First-principles data

Formula; Symmetry; System; Method; Remark; Result
Cu3Sn; #194; niobium-on-tin substitution (Nb_Sn), 1 in 6; DFT (r2SCAN); -; "lattice parameter along the a axis 5.461 Å; length of lattice vector c 4.318 Å; mean distance between the dopant and its 12 nearest neighbours 2.693 Å; change in average atomic volume -0.846 %"
Ba2PdGe; -; (11-20) film, about 9 Å thick (on the ordered crystal's own axes); GAM; -; E_vac − EF 2.70 eV
ordered Ge0.8Si0.2; #12; (100) surface, 17.2 Å film, hydrogen-capped; PET-OMat-S (machine-learned potential); -; surface energy γ relative to the bulk crystal and gas-phase H2 0.355 J m-2
ordered YAs0.5P0.25Sb0.25; #65; -; BLYP; -; average DOS within approximately ±0.4 eV of the Fermi level 0.134 states/eV per atom
Zr2PtGa3; #194; neutral boron at an interstitial site (B_i), 36-atom cell, from the pure elements; PET-OMat-S (machine-learned potential); -; defect formation enthalpy ΔHf 1.93 eV
Cr8BC3; C2; -; PET-OMat-S (machine-learned potential); -; cell volume per atom 9.0 A^3/atom
RbPbTlBr6; P312; (11-20) surface, 11.3 Å film; mBEEF; doubtful: it includes the strain energy of another functional's geometry; surface energy γ 0.11 J m-2
CrNbCN; #123; neutral carbon vacancy (V_C), 32-atom cell; PBEsol+DMFT; -; "largest long-lived d-shell local moment in the paramagnetic state 2.409 μB; maximum short-time (τ = 0) d-shell moment 2.839 μB"
HfIr3Ge4; #6; -; DFT (PBEsol); -; cell volume per atom 16.3 A^3/atom
ScSe; #194; sulfur-on-selenium substitution (S_Se) (site 1 of 2), 1 in 16; r2SCAN+SOC; -; average DOS within approximately ±0.4 eV of the Fermi level 0.462 states/eV per atom
Nb2VAu; #123; tantalum-on-niobium substitution (Ta_Nb), 6.25% Ta; DFT (r2SCAN); -; average DOS within approximately ±0.4 eV of the Fermi level 0.907 states/eV per atom
CsRbRuCl4Br2; #119; -; DFT (r2SCAN); -; net magnetization 0.22 μB per atom
TaMo3Ge4Si4; #6; aluminum-on-silicon substitution (Al_Si) (next to 3 Ge, 3 Mo, 2 Si and 2 Ta), 1 in 8; PET-OMAD-S (machine-learned potential); -; ΔE_sub 0.55 eV
MgZrRh; #62; (001) surface, 16.3 Å film; DFT (r2SCAN); -; theoretical Eg 0.00 eV
Ga4Al4N7P; Cm; neutral N vacancy (site 4 of 7), 32-atom cell, from the pure elements; r2SCAN+D3(BJ)-ATM; -; defect formation enthalpy ΔHf 4.14 eV
YScN2; #12; neutral yttrium interstitial (Y_i), 32-atom cell, from the pure elements; hybrid DFT (HSE06); doubtful: it includes the strain energy of another functional's geometry; defect formation enthalpy ΔHf 8.25 eV
Y2AlN3; C2/m; -; hybrid DFT (HSE06); -; bulk modulus K 156 GPa
MoP2; Cmc21; Li substituting for Mo, 1 in 12; DFT (PBEsol); -; average DOS within approximately ±0.4 eV of the Fermi level 0.208 states/eV per atom
Cs3Cl2Br; P-3m1; (10-10) surface, 12.8 Å film; SCAN; doubtful: it includes the strain energy of another functional's geometry; surface energy γ 0.30 J m-2
MnCo4Te6; #148; -; hybrid DFT (HSE06); "not the ground state; doubtful"; ΔHf -0.32 eV atom⁻¹
GaTaO4; #12; (110) surface, 7.2 Å film; MS-PBEl; -; theoretical minimum direct band gap 4.230 eV
Ti3Ir2CuGaAl2; #38; neutral titanium on the iridium site (Ti_Ir), 27-atom cell, from the pure elements; DFT (r2SCAN); -; defect formation enthalpy ΔHf 2.78 eV
SrPtAl2; #166; (11-20) surface, 8.6 Å film; DFT (PBEsol); -; surface energy γ 1.23 J m-2
Y4CSeS2; #10; -; hybrid DFT (HSE06); -; "average DOS within approximately ±0.4 eV of the Fermi level 0.238 states/eV per atom; G_Hill 66.23 GPa; E_VRH 161.9 GPa; νH 0.222"